Pd5AuAs (P4/mmm), neutral Au vacancy, 28-atom cell, from the pure elements by vdW-DF-cx (remark: doubtful: it includes the strain energy of another functional's geometry) -> defect formation energy 2.17 eV
HfSe (P6$_3$/mmc), neutral hafnium vacancy, selenium-rich, 36 atoms/cell by MACE-MPA-0 (machine-learned potential) -> defect formation energy -1.79 eV
ZrTaIr$_6$ (P4/mmm), neutral iridium vacancy (site 1 of 2), vs. pure elements, 32 atoms/cell by PBEsol -> defect formation energy 3.34 eV
Na$_{10}$SrSn$_{12}$ (I-43m), neutral sodium vacancy (16-fold site), vs. pure elements, 46 atoms/cell by MACE-MPA-0 (machine-learned potential) -> defect formation energy 1.11 eV
Pt5NiGe3 (Cm), neutral Pt-on-Ge antisite (next to 1 Ni and 8 Pt), 27-atom cell, from the pure elements by r2SCAN -> defect formation energy 1.61 eV
ordered In$_{0.75}$Ga$_{0.25}$As (P3m1), neutral indium vacancy (site 2 of 3), vs. pure elements, 32 atoms/cell by HSE06 (remark: doubtful: it includes the strain energy of another functional's geometry) -> defect formation energy 4.21 eV
CaLa$_2$Te$_3$ (P-3m1), neutral interstitial lanthanum, vs. pure elements, 24 atoms/cell by r²SCAN+SOC -> defect formation energy 3.11 eV
LiBi4Nb3O14 (C2/c), neutral O vacancy (site 3 of 7), 44-atom cell, from the pure elements by r2SCAN (remark: doubtful: the cell isn't fully relaxed) -> defect formation energy 4.59 eV
Fr$_2$NaTlCl$_6$ (Fm-3m), neutral thallium on the francium site, vs. pure elements, 40 atoms/cell by PBEsol -> defect formation energy 2.46 eV
AlNbO4 (C2/c), neutral Nb vacancy, 24-atom cell, from the pure elements by MS1 (remark: doubtful: it includes the strain energy of another functional's geometry) -> defect formation energy 15.15 eV
La$_2$Pt$_4$AlGe$_3$ (P-4m2), neutral platinum vacancy (site 3 of 3), vs. pure elements, 30 atoms/cell by HSE06 (remark: doubtful: it includes the strain energy of another functional's geometry) -> defect formation energy 3.12 eV
Ni3Au2CuSn6 (P-3m1), neutral Ni vacancy (next to 2 Au and 6 Sn), 36-atom cell, from the pure elements by r²SCAN+rVV10 -> defect formation energy 0.59 eV